Calculations on an isolated slab with 5 metal-atom layers built from bulk P42/nmc Hf<sub>0.5</sub>Zr<sub>0.5</sub>O<sub>2</sub> in the (101) orientation (indexed with a = 3.6 Å, b = 3.6 Å, c = 5.2 Å, alternating Hf/Zr layers, coverage of 1 HF per 45 Å² surface cell on each side) with LDA on r²SCAN+rVV10 geometries (remark: not checked against measurements; the bare film is only metastable) yield an adsorption energy per HF relative to the bare film (negative if favorable) of -2.539 eV.